{"formula": "ZnCuAg3", "sg": "Cm", "xc": "PET-MAD-S 1.6 (machine-learned potential)", "formation energy [eV/atom]": 0.03}
{"formula": "TiRu3", "sg": "Imm2", "xc": "r2SCAN meta-GGA", "density [g/cm³]": 10.39, "mean distance to the nearest neighbour [Å]": 2.648, "lattice constant a [Å]": 2.764, "lattice constant b [Å]": 8.684, "lattice constant c [Å]": 4.673, "mean distance from the Ti site to its 12 nearest neighbours [Å]": 2.711}
{"formula": "ordered Nb3Al0.5Ga0.5C", "sg": "Amm2", "case": "+1% (010) biaxial strain", "xc": "DFT (PBEsol)", "volume [Å³/atom]": 14.8}
{"formula": "MnIr2", "sg": "Cmcm", "xc": "SevenNet-0 (machine-learned potential)", "remark": "not the ground state", "lowest optical phonon at the zone centre (negative if imaginary) [cm⁻¹]": 46.40}
{"formula": "ordered In0.2Al0.8P0.4As0.6", "sg": "I-4m2", "xc": "r2SCAN+SOC", "remark": "doubtful", "mean electron effective mass [m_e]": 0.40}
{"formula": "ordered Hg0.2Zn0.8S0.6Se0.4", "sg": "I-4m2", "xc": "r2SCAN meta-GGA", "volume [Å³/atom]": 21.9}
{"formula": "La4PdPtAl2", "sg": "Pmm2", "xc": "r2SCAN meta-GGA", "density of states within about 0.2 eV of the Fermi level [states/eV per atom]": 1.102}
{"formula": "LuZrN2", "sg": "P4/mmm", "xc": "DFT-LDA", "density of states within about 0.2 eV of the Fermi level [states/eV per atom]": 0.213, "mean Fermi velocity [10⁵ m/s]": 9.297}